According to r²SCAN with HSE06 band edges + a polaron self-interaction correction, a K-for-Zn substitution in Mg1 O2 Zn1 [Pmc2$_{1}$] (alloy with ordered site occupancies) (remark: the host's gap may be too narrow; this method missed its lab check) has a transition level ε(0/-) measured from the VBM of 1.46 eV and a transition level ε(0/-) measured down from the CBM of 2.40 eV.
At the r²SCAN level, a Si dangling bond (backed by three Si, a centre of the Pb family) with added F near the interface of SiO<sub>2</sub>/Si(001) (model 2) (1.1 Å deep in Si, measured from interface 1) (remark: one site in one model; the site was built around H, so may be tight; a lower structure may be missing; not checked against measurements) shows a binding energy of F relative to a free F atom (positive if bound), charge state 0 before and after binding of 5.59 eV, a binding energy relative to an isolated F atom with the Fermi level at the Si valence band maximum (positive = bound) of 5.59 eV, a binding energy E<sub>b</sub> with respect to a free F atom (E<sub>F</sub> at Si mid-gap, E<sub>b</sub> > 0 if bound) of 5.59 eV and a binding energy referenced to a single F atom in vacuum (n-type limit with E<sub>F</sub> at the Si CBM, positive for exothermic binding) of 5.56 eV.
At the r²SCAN level, an O atom (bonded to 1 In, 2 Ga and 1 Zn; 3.84 Å from the defect) at an O vacancy with one H 2.5 Å away (charge +1; as H on metal; the missing O was bonded to 3 Ga; the metals nearest to the vacant site are Ga at 1.8 Å, Ga at 2.2 Å, Ga at 2.3 Å, Zn at 2.8 Å and Ga at 3.1 Å) in amorphous indium gallium zinc oxide with an atomic ratio of In:Ga:Zn = 1:4:1 (remark: such values missed their lab check; a learned potential made the glass) shows a NQCC C_Q for ¹⁷O of -2.43 MHz and an asymmetry η<sub>Q</sub> of the quadrupole coupling tensor of 0.61.
According to HSE06 ΔSCF on r²SCAN geometries, a Ga atom (neighbours O at 1.83, 1.88 and 1.94 Å; H at 1.57 Å; nearest metal Zn at 3.04 Å; 1.57 Å from the defect) at an O vacancy with one H 4.2 Å away (charge -1; as H on metal; the missing O was bonded to 1 Ga and 3 Zn; the metals nearest to the vacant site are Zn at 1.4 Å, Zn at 1.4 Å, Zn at 1.6 Å, Zn at 3.4 Å and Zn at 3.4 Å) in amorphous indium gallium zinc oxide with an atomic ratio of In:Ga:Zn = 1:3:6 (remark: not checked against measurements; a learned potential made the glass; metals trap two of the electrons, and in HSE06 such forms are almost never as stable as charge +1; without the cell's charged background, about 0.2 eV higher per unit of positive charge) has a Ga 2p XPS binding energy shift vs. the mean over Ga atoms in the defect-free film of -0.25 eV.
According to HSE06, a Cu<sub>i</sub>-Zr<sub>Hf</sub> pair in monoclinic HfO<sub>2</sub> (charge +2, spin 1/2, about C1 symmetry, nucleus: O with 1 Cu at 1.91 Å and 3 Hf at 2.15 to 2.21 Å, 1.91 Å from the atom with the most spin) has a ¹⁷O A<sub>iso</sub> of -39.6 MHz, a ¹⁷O anisotropic hfi parameter (A∥ − a)/2 of -16.3 MHz, an oxygen-17 quadrupole coupling constant (QCC) of -3.26 MHz, an asymmetry of the EFG tensor of 0.88, a Voronoi spin population of the atom of 0.089 electrons and a s-orbital spin population in the atom's PAW sphere of 0.005 electrons.
According to HSE06, interstitial Ar in wurtzite CdSe [P63mc] (with the pure elements as reservoirs) (remark: a lower state may be missing; not checked against measurements) has a ΔH<sub>f</sub> (E<sub>F</sub> = E<sub>VBM</sub> + E<sub>g</sub>/2) of 2.16 eV, an energetically most favorable charge state, Fermi level halfway between VBM and CBM of 0.00 e and a formation energy at the VBM for charge state 0 of 2.16 eV.
At the PBEsol level, the band of the Si-N stretch of NH bonded to Hf and Si (mixed with the motion of the slab's own bonds; twist of NH2 bonded to Hf and Si; 2 modes per cell) at the reacting site before the step N-Hf(NH2)(NMe2)2* + NH3 → N-Hf(NH2)2(NMe2)* + HNMe2 (earlier: Hf(NMe2)4 binds at N-H and loses NMe2 as HNMe2, then NH3 replaces the grafted group's NMe2 with NH2, releasing HNMe2) on β-Si3N4(0001) with 6.0 NH2 and 6.0 NH per nm² (1.5 nm² cell) (remark: not checked against measurements; rough, from few k-points) shows an IR intensity per cell summed over both in-plane directions of 260 km/mol.
According to r²SCAN-D4/SMD//B3LYP-D4, hydrolytic cleavage of the zirconium–oxygen bond of the ZrO<sub>2</sub> model compound ZrF<sub>3</sub>-OZr(OH)<sub>3</sub> by H2O in an aqueous medium (hydrolysis in pure H₂O, 3 explicit waters in addition to the reactants) (remark: this method missed its lab check; includes the metal's uptake of water; the metal may hold too few waters; forms with a further bridge, which can be much lower, were left out) has a Gibbs free energy of association of the separated reactants into the reactant complex at 25 °C of -105.3 kJ/mol and a Gibbs energy of activation Δ‡G from separated reactants (zirconium–oxygen bond cleavage, T = 25 °C) of -59.2 kJ/mol.
According to HSE06, an H interstitial near the Al<sub>2</sub>O<sub>3</sub>/Al<sub>0.25</sub>Ga<sub>0.75</sub>N(0001) interface (5.0 Å into the Al0.25Ga0.75N from interface 2, the N face, (000-1), of Al0.25Ga0.75N against Al2O3, bonded to 1 N at charge +1, bonded to 2 Al + 1 Ga at charge -1) (remark: one site in one model; one charge is only metastable; this method missed its lab check; includes rebonding) has a vertical trap level above E<sub>V</sub> of Al<sub>0.25</sub>Ga<sub>0.75</sub>N, charge state 0 → +1 of 0.09 eV, a Franck-Condon relaxation energy in charge state +1 after the vertical transition from 0 of 4.34 eV and a ΔQ (+1/0) of 8.5 amu^½ Å.
According to harmonic transition-state theory on RPBE//rev-vdW-DF2, Ni(iPr-amd)2* → Ni(CH<sub>3</sub>CH(CH<sub>3</sub>)NC(CH<sub>3</sub>)NC(CH<sub>3</sub>)CH<sub>3</sub>)(iPr-amd)* + H* on Al/Ni-terminated NiAl(110) in the presence of 1.8 preadsorbed CH<sub>3</sub>CH(CH<sub>2</sub>)CH<sub>3</sub> per nm² (1.64 nm² cell, iPr-amd: N,N'-diisopropylacetamidinate) (remark: may be too fast, as any rise to the separated fragments isn't counted; the reactant is unbound in this method, so this means little) has a log10 of the forward rate coefficient in s⁻¹ at 200 °C of 4.7, a log10 of the forward rate coefficient in s⁻¹ at 300 °C of 6.3 and a log10 of the forward rate coefficient in s⁻¹ at 400 °C of 7.5.
According to RPBE//rev-vdW-DF2, the reaction O2* → 2 O* on Ru(10-15) precovered with 0.6 cymene per nm² (1.69 nm² cell, cymene: p-cymene) (remark: the search may have missed a lower arrangement of the layer) has an E<sub>a</sub> of the reverse step, with the products adsorbed apart as the reference of 3.72 eV.
According to PBEsol ΔSCF on r²SCAN geometries, a v<sub>O</sub>-Li<sub>Ga</sub> pair in monoclinic Ga<sub>2</sub>O<sub>3</sub> (charge 0, on the O site with 3 Ga at 1.84 to 1.94 Å and the Ga site with 4 O at 1.84 to 1.87 Å, atom: Ga with 5 O at 1.89 to 2.03 Å, 2.2 Å from the defect) (remark: such values missed their lab check, which had only other elements) has a Ga 2p XPS chemical shift vs. the equivalent site in the defect-free crystal of 0.63 eV and a Ga 2p core-level binding energy shift relative to the average over Ga sites in the perfect crystal of 0.56 eV.
At the r²SCAN level, an Al<sub>C</sub>-Al<sub>C</sub> pair in cubic diamond (C) (lowest formation energy configuration for each q) shows a transition level ε(+/0) measured from the VBM of 0.21 eV, a rate of change with pressure of E<sub>T</sub> − E<sub>V</sub> for the (+1/0) level of 2 meV/GPa and a d(E<sub>C</sub> − E<sub>T</sub>)/dp, +1/0 level of 4 meV/GPa.
At the r²SCAN level, a Zn atom (bonded to 5 O; 3.64 Å from the defect) at interstitial H (charge +1; as a hydroxyl; nearest metals Zn at 2.3 Å, Ga at 2.6 Å, In at 2.6 Å, In at 2.7 Å and Ga at 2.9 Å) in amorphous indium gallium zinc oxide with an atomic ratio of In:Ga:Zn = 2:3:1 (remark: not checked against measurements; a learned potential made the glass; without the cell's charged background, about 0.2 eV higher per unit of positive charge; with the core hole its sign may differ) shows an initial-state Zn 1s core-level binding energy shift relative to the Zn average in the defect-free film of 0.18 eV and an initial-state ΔBE(Zn 1s) vs. the same atom without the defect of 0.13 eV.
At the HSE06 on r²SCAN geometries level, cubic InAs [F-43m, #216] (one-dimensional strain normal to (100), laterally clamped) (remark: not checked against measurements) shows a σ<sub>ideal</sub> (uniaxial strain, est. at r2SCAN ε<sub>peak</sub>) of 16.0 GPa.
At the r²SCAN+rVV10 level, a C dangling bond back-bonded to three Si atoms near the interface of SiO<sub>2</sub> on the polar (0001) and (000-1) faces of 4H-SiC (0.8 Å into the 4H-SiC from interface 2, the C face, (000-1), of 4H-SiC against SiO2, total charge 0, reaction: C-H + H2O → C-OH + H2) (remark: one path at one site in one model; a lower spin state wasn't relaxed; not checked against measurements) shows a forward energy barrier of 5.87 eV and a backward barrier of 3.60 eV.
At the ωB97M-V/SMD//B3LYP-D4 level, the aqueous SiH<sub>2</sub>(GeH<sub>3</sub>)-GeH<sub>3</sub> + HF<sub>2</sub>⁻ reaction (Si–Ge cleavage, SiGe cluster model) (with 4 extra explicit water molecules and 1 M etchant, via an associative route) (remark: this method missed its lab check; ωB97M-V's barriers for Ge and SiGe are far above those from measured etch rates) shows a gas-phase electronic energy component of the Gibbs free energy of activation at 25 °C of 9.9 kJ/mol, a continuum solvation component of the Gibbs free energy barrier at 25 °C of 23.6 kJ/mol, a vibrational zero-point term in the activation Gibbs energy at T = 25 °C of -1.4 kJ/mol, a thermal contribution to the activation enthalpy (excluding zero-point energy) at 25 °C of 1.1 kJ/mol and an entropic contribution (−TΔS‡) to the Gibbs free energy of activation at 25 °C of 47.5 kJ/mol.
At the one-shot HSE06 on r²SCAN+rVV10 orbitals and geometries level, a free-standing (111) film of 6 cation layers cut from polar orthorhombic (Pca21) Hf0.5Zr0.5O2 (polar axis c, Hf and Zr in alternate planes, 1×2 cell, with 2 × (OH⁻ added on the positive face and H⁺ added on the negative face), doped with 2 La for Hf and 1 O vacancy per 91 Å² cell, dopants in the outermost cation layer at the polarization's negative face) (remark: the same calculation in r2SCAN+rVV10 missed its lab check; includes a lasting rearrangement of the host) shows an energy change on moving La from the middle of the film to the given site (negative if favorable) of -1.837 eV per La.
According to rev-vdW-DF2 on r²SCAN+rVV10 geometries, the reaction Al-O + CH3OH → Al-OCH3 + H-O of one molecule with one Al-O bond in LaAlO<sub>3</sub> (amorphous) (at one 1.78 Å bond picked for a low transition state and for a low product, with the attacked Al bonded to 4 O, and the leaving O to 3 Al and 1 La at angles of 91°, 92° and 175° to the bond) (remark: the same calculation in r2SCAN+rVV10 missed its lab check on reaction energies; a learned potential made the glass; other bonds change too; the search is unsure in glasses with a metal; the attacked bond doesn't fully break) has an energy of reaction from the separated gas molecule and glass, negative when energetically favored of -0.32 eV.
At the ωB97X-D3(BJ) level, gaseous AlCl2(iPr-amd)⁻ (doublet, anion of: dichloro(N,N'-diisopropylacetamidinato)aluminium) (remark: the ion is at best metastable) shows a charge on the Al atom from Hirshfeld population analysis (HPA) of 0.43 e, a Hirshfeld charge q(Cl) per atom of -0.33 e, a Hirshfeld charge on the N,N'-diisopropylacetamidinato ligand of -0.77 e, a spin population (Hirshfeld) of the aluminum atom of 0.04, a minimum Cl atomic spin population (Hirshfeld) of 0.00 and a maximum Hirshfeld spin population ρ<sub>s</sub>(Cl) of 0.01.
According to r²SCAN, nitrogen substituting for oxygen near the interface of amorphous HfO<sub>2</sub> on amorphous In<sub>3</sub>GaZn<sub>2</sub>O<sub>8</sub> (distance from interface 1 into the amorphous In<sub>3</sub>GaZn<sub>2</sub>O<sub>8</sub>: 2.6 Å) (remark: one site in one model; a metastable level in HSE06; the glass itself may hold the carrier; includes a wider rearrangement of the stack; its depth differs with its charge; the same calculation in HSE06 missed its lab check) has a thermodynamic transition level ε(+4/+3) relative to the valence band maximum of amorphous In<sub>3</sub>GaZn<sub>2</sub>O<sub>8</sub> of 1.12 eV.
According to r²SCAN ΔSCF on r²SCAN+rVV10 geometries, an N atom (bonded to H and 2 C, and to Al of the surface; donating 2 H bonds to F) of intact adsorbed HNMe2 on AlN(0001) with a 3:4 ratio of adsorbed F to top-layer Al (areal coverage of 1.00 per square nanometer) (remark: its lab check passed, but had no case like this; the slab has an unscreened polarization field; a bond of the surface opens) has a final-state term of ΔE<sub>B</sub>(N 1s) relative to the substrate peak of 1.00 eV.
At the r²SCAN+rVV10 level, the 8-formula-unit perovskite SrHfO<sub>3</sub> cell containing 2 Na in place of Sr and 1 vacant O site (unstressed, most stable arrangement identified, Pm space group) (remark: not checked against measurements) shows an average length of the bonds to strontium of 2.673 angstrom, a shortest Sr bond length of 2.445 angstrom, an effective coordination number of Sr of 8.1, a maximum Sr displacement from the ideal position of 0.24 angstrom, an average length of the bonds to sodium of 2.536 angstrom and a shortest Na bond length of 2.415 angstrom.
According to HSE06, a v<sub>O</sub>-La<sub>Zr</sub> pair in m-ZrO<sub>2</sub> (charge -2, spin 1/2, on the O site with 3 Zr at a mean 2.09 Å, about C1 symmetry, nucleus: O with 3 Zr at 2.06 to 2.14 Å, 3.72 Å from the atom with the most spin) has a site-projected net spin of p character (PAW sphere) of 0.012 electrons.
At the HSE06 (relaxed in HSE06) level, interstitial hydrogen in amorphous indium tungsten oxide (In:W = 5:1) (independent structural model 1 with 165 atoms) (remark: a learned potential made the glass; not checked against measurements; the RPA puts such levels lower in energy) shows a position of the (+1/-1) defect level below the bottom of the conduction band (energetically most favourable site for each charge, hydride centres only at -1) of -0.65 eV and an E<sub>C</sub> − ε(+1/-1) with each charge state at its lowest-energy site of -0.16 eV.
At the HSE06 ΔSCF on r²SCAN geometries level, a random atom in amorphous indium gallium zinc oxide with an atomic ratio of In:Ga:Zn = 1:1:4 (in the absence of defects) (remark: not checked against measurements; a learned potential made the glass) shows an O 1s ⟨ΔE<sub>b</sub>⟩ over the 3 sites with bonds to 1 In, 2 Ga and 1 Zn (zero at the mean O binding energy of the film without defects) of 0.31 eV, an O 1s ⟨ΔE<sub>b</sub>⟩ over the 6 sites with bonds to 1 In, 1 Ga and 1 Zn (zero at the mean O binding energy of the film without defects) of -0.07 eV, an O 1s ⟨ΔE<sub>b</sub>⟩ over the 4 sites with bonds to 1 In, 1 Ga and 2 Zn (zero at the mean O binding energy of the film without defects) of 0.20 eV and a ΔE<sub>B</sub>(Zn 2p) relative to the Zn average in the defect-free film (mean of 12 sites) of 0.00 eV.
According to G0W0@ωB97X-D3(BJ)//ωB97X-D3(BJ), gaseous Ti(NEtMe)2 (name: bis(ethylmethylamido)titanium) (remark: not checked against measurements) has an ionization energy of occupied level 1, counted from the highest, degenerate levels grouped of 5.9 eV, an ionization energy of occupied level 2, counted from the highest, degenerate levels grouped of 6.6 eV, an ionization energy of occupied level 3, counted from the highest, degenerate levels grouped of 7.8 eV, an ionization energy of occupied level 4, counted from the highest, degenerate levels grouped of 8.1 eV, an ionization energy of occupied level 5, counted from the highest, degenerate levels grouped of 10.5 eV and an ionization energy of occupied level 6, counted from the highest, degenerate levels grouped of 12.3 eV.
According to harmonic transition-state theory on optB88-vdW//rev-vdW-DF2, Al(CH<sub>3</sub>CH(CH<sub>2</sub>)CH<sub>3</sub>)3Cl* → Al(CH<sub>3</sub>CH(CH<sub>2</sub>)CH<sub>3</sub>)2Cl* + CH<sub>3</sub>CH(CH<sub>2</sub>)CH<sub>3</sub>* on the Al-terminated D0₂₃ ZrAl<sub>3</sub>(110) surface (remark: the same calculation in rev-vdW-DF2 missed its lab check on barriers; the barrier may be too low, as DFT didn't follow the whole path) has a log10 of the forward rate coefficient in s⁻¹ at 200 °C of 8.9, a log10 of the forward rate coefficient in s⁻¹ at 300 °C of 9.8, a log10 of the forward rate coefficient in s⁻¹ at 400 °C of 10.4 and a log10 k<sub>b</sub> (s⁻¹ per site, unit coverages) at 300 °C of 6.0.
At the r²SCAN level, vacancy-assisted potassium migration in tetragonal Ti<sub>2</sub>CN [I4<sub>1</sub>/amd, #141] (atomically ordered alloy, impurity substituting for titanium and paired with a vacant titanium site) (remark: not checked against measurements; the host rearranges differently round the pair and the lone vacancy) shows an impurity–vacancy binding energy (positive if attractive) of 0.45 eV.
According to RPBE on r²SCAN geometries, Be<sub>i</sub> in hexagonal Ti<sub>2</sub>AlN [P6<sub>3</sub>/mmc, #194] (remark: not checked against measurements) has an E<sub>sol</sub>(Be) vs. bulk Be of 1.09 eV.
According to HISS, a Si dangling bond (backed by two Si and one Ge) with added OH near the interface of HfO2/SiO2 on Si0.5Ge0.5(001) strained to Si (Si<sub>0.5</sub>Ge<sub>0.5</sub> side, 0.6 Å from interface 1, i.e. the upper (001) face of Si<sub>0.5</sub>Ge<sub>0.5</sub> meeting SiO<sub>2</sub>) (remark: one site in one model; the site was built around H, so may be tight; a lower structure may be missing; its depth differs with its charge; not checked against measurements) has a passivation ΔE referenced to molecular O<sub>2</sub> and H<sub>2</sub>, midgap Fermi level of Si<sub>0.5</sub>Ge<sub>0.5</sub>, negative if exothermic of -4.50 eV and a ΔE<sub>pass</sub> for H<sub>2</sub>O → 1/2 H<sub>2</sub> passivation (exothermic < 0), E<sub>F</sub> at midgap of Si<sub>0.5</sub>Ge<sub>0.5</sub> of -1.74 eV.
According to r²SCAN molecular dynamics, the recoil ejection of F from the surface of clean Si(100)-p(2×2) buckled-dimer surface after addition of 16.9 F atoms per nm² (kick along the outward normal to the F atom, which has 1 F-Si bond to the surface and is outermost, 1.18 nm² cell at 0 K, one trajectory after a recoil of 4.419 eV, the departing fragment being the kicked atoms with any ligands that hung on them, less any that have broken away) (remark: may be off, as the trajectory didn't conserve energy well) has an E<sub>kin</sub>,n of the outgoing fragment at 8.28 fs of 3.43 eV, an E<sub>kin</sub>,n of the outgoing fragment at 18.48 fs of 1.51 eV, an E<sub>kin</sub>,n of the outgoing fragment at 44.38 fs of 1.01 eV, an E<sub>kin</sub>,n of the outgoing fragment at 58.98 fs of 0.43 eV, an E<sub>kin</sub>,n of the outgoing fragment at 129.97 fs of 0.49 eV and an E<sub>kin</sub>,n of the outgoing fragment at 168.86 fs of 0.21 eV.